r2SCAN+rVV10 run on single Au adatom on a free-standing pristine 1H-MoSe₂ monolayer (remark: this method missed its lab check) finished: adsorption energy at the most stable site, relative to the isolated atom (positive = bound) = 1.04 eV, relative energy of the permeation transition state (reference: isolated atom) = 2.73 eV, energy change on moving one Au atom from the bulk to its most stable site = 2.78 eV, transition-state energy of through-layer migration, bulk gold as reference = 6.54 eV
detailed balance with unit sticking on r2SCAN+rVV10//rev-vdW-DF2 run on SiCl₄/HfSi(210) adsorption system (Si-terminated surface, crystal axes chosen so that b < c < a) (remark: the same calculation in rev-vdW-DF2 missed its lab check on binding energies) finished: log10 k_des (s⁻¹) at 200 °C = 9.2, log10 k_des (s⁻¹) at 300 °C = 10.3, log10 k_des (s⁻¹) at 400 °C = 11.0
RPBE run on 2-atom copper cluster on the (111) surface of iridium, lowest-energy structure found, unreacted with the surface (remark: the same calculation in r2SCAN+rVV10 missed its lab check) finished: energy per atom to break the cluster up completely into isolated adatoms on the surface = 0.05 eV, E_(N−1) + E1 − EN (adsorbed clusters and isolated adatom) = 0.10 eV, E/atom above the bulk metal = 0.24 eV, Eb = (E_slab + n E_atom − E_cluster/slab)/n = 2.80 eV
optB88-vdW//rev-vdW-DF2 run on CHC(O)O(ads) → CC(O)O(ads) + H(ads) on the Ru(101̄5) surface (remark: the same calculation in rev-vdW-DF2 missed its lab check) finished: activation barrier relative to the adsorbed reactant = 0.39 eV
HSE06 run on bixbyite indium sesquioxide (space group Ia3̄, no. 206), N-N pair (N_O–N_O), charge +3, spin 1/2, about C1 symmetry, nucleus: In with 5 O at 2.09 to 2.18 Å, 3.58 Å from the atom with the most spin finished: e²Qq/h of ¹¹⁵In = 317 MHz, nuclear quadrupole coupling asymmetry η = 0.07, atomic spin population (Voronoi partitioning) = 0.004 electrons, spin-up minus spin-down p occupation in the atom's PAW sphere = 0.001 electrons, Nd↑ − Nd↓ in the atom's PAW sphere = 0.001 electrons
ωB97M-V//ωB97X-D3(BJ) run on gas-phase dissociation GaMe(OH)2⁻ → GaMe(OH)⁻ + OH (remark: not checked against measurements) finished: reaction energy for dissociation at 0 K = 3.23 eV
rev-vdW-DF2 run on the reaction Al(CH3CH(CH2)CH3)3* → Al(CH3CH(CH2)CH3)2* + CH3CH(CH2)CH3* on Al/Sc-terminated Al3Sc(111) finished: TS Al···C distance (bond cleavage) = 2.71 Å, magnitude of the imaginary frequency at the transition state in the rigid-slab approximation = 78 cm⁻¹, Q_ads^TS (Bader, net) = -0.97 e, zero-point energy correction to the forward activation energy = 0.01 eV
transition-state theory on rev-vdW-DF2//r2SCAN+rVV10 run on hydrogen-terminated Si(111) surface with one H atom bonded to each topmost Si, reaction Si-H* + BCl3 → Si-BCl2* + HCl (ligand exchange on a hydrogen-ended surface), periodic cell with a 1.15 nm² cross section (remark: not checked against measurements) finished: log10(r/s⁻¹) per free site from the gas at 1 Torr and 100 °C = -14.4, log10(r/s⁻¹) per free site from the gas at 1 Torr and 200 °C = -10.9, log10(r/s⁻¹) per free site from the gas at 1 Torr and 300 °C = -8.6, log10(r/s⁻¹) per free site from the gas at 1 Torr and 400 °C = -7.0, log10 surface reaction rate constant (s⁻¹, from the adsorbed state, 100 °C) = -6.8, log10 surface reaction rate constant (s⁻¹, from the adsorbed state, 200 °C) = -2.8
r2SCAN + spin-orbit coupling run on RhLaSi₃ (space group I4mm, no. 107), cell and coordinates from the r²SCAN meta-GGA finished: average Fermi velocity = 6.26 ×10⁵ m/s
scalar-relativistic PBE0 run on neutral Li atom interacting with a neutral Ta atom in vacuum, lowest-energy state found, with respect to the isolated atoms (remark: not checked against measurements) finished: pair potential V(r) at r = 0.125 Å = 9207.8 eV, pair potential V(r) at r = 0.15 Å = 6574.5 eV, pair potential V(r) at r = 0.2 Å = 3635.5 eV, pair potential V(r) at r = 0.25 Å = 2199.4 eV, pair potential V(r) at r = 0.3 Å = 1431.1 eV, pair potential V(r) at r = 0.35 Å = 978.0 eV
rev-vdW-DF2 run on Al(CH3)3Cl adsorbed on W(110) (remark: this method missed its lab check; a bond is so stretched that an adsorbate may be little more than its pieces; some starts fell apart, so it may be short-lived) finished: formation energy relative to Al(s), CH₄(g), HCl(g) and H₂(g) = -1.92 eV
r²SCAN run on Cu (copper) (space group Fm3̄m, no. 225), Pb substituting for Cu at the (111) coherent twin boundary (remark: this method missed its lab check) finished: Δγ per 1% of sites (dilute random solution estimate) = -3.5 mJ/m²